According to PBEsol, three-coordinated fluorine in 4-nm-thick HfO2 on top of 1.205-nm-thick SiO2 with a dipole potential step of +0.4 V has a SiO2-equivalent thickness of 2.11 nm.